## cubic intermetallic MoCr4Ir in F-43m
r2SCAN results
states at the Fermi level per eV per atom of its element (Mo 4d): 1.19
states at the Fermi level per eV per atom of its element (Cr 3d): 0.87
states at the Fermi level per eV per atom of its element (Ir 5d): 0.59

## TiZnSn in Cmmm
r2SCAN results
states at the Fermi level per eV per atom of its element (Ti 3d): 1.18
states at the Fermi level per eV per atom of its element (Zn 3d): 0.010
states at the Fermi level per eV per atom of its element (Sn 5s): 0.028
states at the Fermi level per eV per atom of its element (Sn 5p): 0.092

## rhombohedral K2IrTa3O12 (potassium iridium tantalum oxide) in R-3m
r2SCAN results
states at the Fermi level per eV per atom of its element (Ir 5d): 1.59
states at the Fermi level per eV per atom of its element (Ta 5d): 0.027
states at the Fermi level per eV per atom of its element (O 2p): 0.29

## monoclinic Tm15S22 (thulium sulfide) in C2/m
r2SCAN results
states at the Fermi level per eV per atom of its element (Tm 5d): 0.13
states at the Fermi level per eV per atom of its element (S 3p): 0.011

## tetragonal intermetallic Ta2NbRh9 in P4/mmm
r2SCAN results
states at the Fermi level per eV per atom of its element (Ta 5d): 0.19
states at the Fermi level per eV per atom of its element (Nb 4d): 0.25
states at the Fermi level per eV per atom of its element (Rh 4d): 0.49

## tetragonal intermetallic Sr15Ca in P4/mmm
r2SCAN results
states at the Fermi level per eV per atom of its element (Sr 4d): 0.54
states at the Fermi level per eV per atom of its element (Ca 3d): 0.35

## trigonal intermetallic Ni3Cu2Al in P-3m1
r2SCAN results
states at the Fermi level per eV per atom of its element (Ni 3d): 0.86
states at the Fermi level per eV per atom of its element (Cu 3d): 0.14
states at the Fermi level per eV per atom of its element (Al 3p): 0.16

## TaV5Ir2 in P-4m2
r2SCAN results
states at the Fermi level per eV per atom of its element (Ta 5d): 0.28
states at the Fermi level per eV per atom of its element (V 3d): 0.54
states at the Fermi level per eV per atom of its element (Ir 5d): 0.20

## trigonal Au6Sr3Ge2Si in P-3m1
r2SCAN results
states at the Fermi level per eV per atom of its element (Sr 4d): 0.41
states at the Fermi level per eV per atom of its element (Au 5d): 0.077
states at the Fermi level per eV per atom of its element (Ge 4s): 0.023
states at the Fermi level per eV per atom of its element (Ge 4p): 0.48
states at the Fermi level per eV per atom of its element (Si 3p): 0.41

## trigonal intermetallic Pd2Zn in P-3m1
r2SCAN results
states at the Fermi level per eV per atom of its element (Pd 4d): 0.22
states at the Fermi level per eV per atom of its element (Zn 3d): 0.006

## tetragonal intermetallic Pt9CuSn2 in P4/mmm
r2SCAN results
states at the Fermi level per eV per atom of its element (Pt 5d): 0.82
states at the Fermi level per eV per atom of its element (Cu 3d): 0.50
states at the Fermi level per eV per atom of its element (Sn 5s): 0.15
states at the Fermi level per eV per atom of its element (Sn 5p): 0.14

## monoclinic Rh2SnP (rhodium tin phosphide) in P2_1/c
r2SCAN results
states at the Fermi level per eV per atom of its element (Rh 4d): 0.23
states at the Fermi level per eV per atom of its element (Sn 5s): 0.024
states at the Fermi level per eV per atom of its element (Sn 5p): 0.074
states at the Fermi level per eV per atom of its element (P 3p): 0.11